DFT results

r2SCAN+rVV10 run on C6H10Cl2N2O [P-1] finished: hole band mass in a direction inclined at 7° to [100] = 1.6 m₀, hole effective mass at 19° from [1−10] = 3.4 m₀, hole effective mass at 13 degrees from the direction perpendicular to the ab plane = 6.8 m₀
r2SCAN run on BaAu2Zn2 intermetallic [I4/mmm] finished: unscreened Drude plasma energy = 5.25 eV, minimum unscreened plasma energy over polarizations = 4.21 eV, lowest plasmon energy = 8.26 eV, quasi-static Q_LSPR (−ε1/ε2) at 633 nm = 0.48, solar absorptance αs (opaque) = 32 %, visible light transmittance of a 10 nm film = 28 %
r2SCAN run on V2CoRh intermetallic [P4/mmm] finished: V 3d electron count per atom (filled states) = 3.9, band center ε_3d − EF of occupied V states = -1.96 eV, Co 3d electron count per atom (filled states) = 7.7, band center ε_3d − EF of occupied Co states = -2.60 eV, Rh 4d electron count per atom (filled states) = 8.2, band center ε_4d − EF of occupied Rh states = -3.25 eV
r2SCAN+rVV10 run on calcium thulium silver telluride (CaTmAgTe3) [P2_1/m] (remark: 4f levels left out) finished: energy above the ground-state hull = 5 meV/atom, density = 6.66 g/cm3, E_form (SOC) = -1.326 eV/atom
r2SCAN shifted to the HSE06 gap run on Lu(CO3)(OH) [P2_12_12_1] finished: photon energy hν at the 1 per micron onset of direct absorption = 7.53 eV, calculated offset of the absorption onset above the band gap = 0.26 eV, photon energy hν at the 10 per micron onset of direct absorption = 7.87 eV, direct optical absorption coefficient α at λ = 589 nm = 0.00 per μm, photovoltaic efficiency limit of a 0.5 μm film from direct optical transitions = 0.0 %
r2SCAN run on VFe5 intermetallic [P4/mmm] finished: interband part of Im ε(ω) at a photon energy of 3 eV = 22, interband part of Im ε(ω) at a photon energy of 5 eV = 6.4
r2SCAN run on Y2O2Te [Fddd] finished: calculated bandgap energy = 2.02 eV
r2SCAN+rVV10 run on C7H11N3O2S [P-1] finished: elastic constant C44 = 3.3 GPa, elastic constant C55 = 15.1 GPa, elastic constant C66 = 1.7 GPa, elastic constant C14 = -0.5 GPa, elastic constant C15 = 2.8 GPa, elastic constant C16 = -0.1 GPa
r2SCAN run on Mg8Ru intermetallic [I4/mmm], ruthenium-99 Mössbauer spectra finished: δ(Ru) relative to metallic Ru = -0.57 mm/s, eQV_zz(Ru) = -0.03 mm/s, principal component of the electric field gradient at the ruthenium site = -0.36 ×10²¹ V/m², quadrupole asymmetry parameter for ruthenium = 0.00
r2SCAN+rVV10 run on Cs4BaU3S12 [Im-3m] finished: Cs 5p electron count per atom (filled states) = 6.0, occupied Cs 5p band centre relative to the VBM = -7.46 eV, Ba 5p electron count per atom (filled states) = 5.9, occupied Ba 5p band centre relative to the VBM = -12.10 eV, U 6d electron count per atom (filled states) = 2.9, U 5f electron count per atom (filled states) = 2.8
r2SCAN run on NbMn [Pm-3m] finished: shear modulus of elasticity = 106 GPa, elastic modulus (E) = 277 GPa, Poisson's ratio σ = 0.30, density = 8.64 g/cm3, hydrostatic bulk modulus = 232 GPa, universal anisotropy index A^U = 0.74
r2SCAN run on RbNa2B6O10Cl [P2_12_12_1] finished: abs(CQ) for Cl = 2.28 MHz, highest-frequency Cl NQR line = 1.23 MHz
r2SCAN run on Fe3Rh4 intermetallic [I4/mmm] (remark: metallic, and in good metals electrons carry most of the heat) finished: bulk-to-shear modulus ratio = 2.37, longitudinal acoustic velocity = 5.70 km/s, shear-wave speed cs = 2.96 km/s, mean sound speed = 3.32 km/s, Debye temperature θD = 415 K, minimum lattice thermal conductivity κ_min = 1.1 W m-1 K-1
r2SCAN+rVV10 run on CsNdS2 [R-3m] finished: energy separation ΔE to the next valence band = 0.00 eV
r2SCAN run on BaY2Ge3O10 [P2_1/m] finished: V/N = 14.6 A^3/atom
r2SCAN run on Li5Pt2H9 [I4/mcm] finished: conduction-band effective mass = 0.41 m₀
HSE06 run on cesium lithium aluminum phosphide (Cs2LiAlP2) [Ibam] finished: calculated bandgap energy = 2.24 eV
r2SCAN+SOC run on Rb3As5O9 [P31m] finished: spin splitting ΔEVB = 0.00 meV, energy separation of the spin-split conduction bands = 0.00 meV, conduction band spin splitting parameter αc = 0.09 eV Å
r2SCAN run on hafnium tin boride (Hf2SnB) [R-3m] finished: interband part of Im ε(ω) at a photon energy of 3 eV = 16, interband part of Im ε(ω) at a photon energy of 5 eV = 7.2
r2SCAN+rVV10 run on Na2PdIBr6 [P1] finished: electron density-of-states effective mass = 4.6 m₀, effective density of states for electrons at room temperature = 2.4e+20 cm⁻³, energy distance to the next-lowest conduction band with the same spin orientation = 0.17 eV, hole effective mass mh* = 2.2 m₀, mdh* = 2.1 m₀, Nv at room temperature = 7.4e+19 cm⁻³
r2SCAN run on La5PtIn2 [Pbam] finished: calculated bandgap energy = 0.00 eV
r2SCAN run on Ti4Co5Ni [P4/mmm] finished: minimum cobalt–nickel bond distance d_min = 2.48 Å, minimum titanium–cobalt bond distance d_min = 2.52 Å
r2SCAN run on rubidium rhodium silver hydride (Rb2RhAgH6) [P-3m1] finished: average QTAIM atomic volume of Rb = 30.1 Å³, average QTAIM atomic volume of Rh = 16.8 Å³, average QTAIM atomic volume of Ag = 24.7 Å³, average QTAIM atomic volume of H = 10.3 Å³
r2SCAN+rVV10 run on C11H11BrO2S [P-1] finished: formation enthalpy = -0.09 eV/atom